First-principles data

crystal  space group  system  method  substitutional energy [eV]
SrCuSF  P4/nmm  Br substituting for F, 1 in 8  r2SCAN+D3(BJ)-ATM  4.91